Simulation summary

compound & symmetry & case & theory & remark & energy of substitution [eV] \\
\hline
SrBiNO5 & P1 & As substituting for Bi, 1 in 4 & PBEsol+D3(BJ) & doubtful: it includes the strain energy of another functional's geometry & 0.44 \\